Q: What does PBEsol give for ScCsO₂ (R3̄m)?
A: The conduction-band effective mass is 0.42 m₀.

Task: estimate the r2SCAN+D3(BJ) result for ZnPSe2S (P-1).
Answer: conduction-band effective mass 0.24 m₀

Task: estimate the SOGGA result for CaTa2O6 (P4/mmm) (remark: doubtful).
Answer: conduction-band effective mass 0.40 m₀

Task: estimate the r2SCAN result for CsNa2YCl6 (R3) (remark: doubtful).
Answer: conduction-band effective mass 4.73 m₀

Q: What does HLE16 give for Zn₂Cd₂S₃Se (R3m)?
A: The conduction-band effective mass is 0.25 m₀.

Task: estimate the PBEsol result for Zn₂Pb₂Se₃Te (C2).
Answer: conduction-band effective mass 0.43 m₀

Task: estimate the r2SCAN result for Al₂GaLuS₆ (R3m).
Answer: conduction-band effective mass 0.30 m₀

Task: estimate the r2SCAN result for MgCaH₂N₂ (Pnnm).
Answer: conduction-band effective mass 0.30 m₀

Q: What does r2SCAN give for HgPb₃Se₂Te₂ (R3m)?
A: The conduction-band effective mass is 0.21 m₀.

Task: estimate the r2SCAN+D3(BJ)-ATM result for ordered Mg₀.₄Zn₀.₆O (Imm2).
Answer: conduction-band effective mass 0.28 m₀

Task: estimate the TASK result for InAgMgSe₃ (Cm).
Answer: conduction-band effective mass 0.21 m₀

Task: estimate the optB88-vdW result for In₂Tl₃Cl₂Br₃ (Cm) (remark: doubtful).
Answer: conduction-band effective mass 0.32 m₀

Task: estimate the rVV10 result for ZnCaAsCl (R3̄m).
Answer: conduction-band effective mass 0.12 m₀

Task: estimate the PBEsol result for CsCa₂NaCl₆ (R3).
Answer: conduction-band effective mass 0.43 m₀

Q: What does PBEsol give for Li₂CsP (R3̄m)?
A: The conduction-band effective mass is 0.25 m₀.

Task: estimate the r2SCAN-L result for ordered Mg₀.₅Hg₀.₅S (C2/m).
Answer: conduction-band effective mass 0.45 m₀